At the r2SCAN+D3(BJ)-ATM level, HfSnS2Se2 (space group Cm) (-4.5% uniaxial strain along [001]) shows a volume per atom of 24.2 A^3/atom.